DFT results

## AgCl in P42/mnm, (110) surface, 12.5 Å film
OFR2 results
remark: doubtful: the cells may differ in a second way, such as a distortion that only some of them made, so their differences needn't come from the stated change
ionisation energy: 6.17 eV
observed: AgCl (Fm-3m): ionisation energy = 6 eV (photoemission threshold)

## MgYCuP2 in P3m1
r²SCAN results
effective mass of electrons: 0.45 mₑ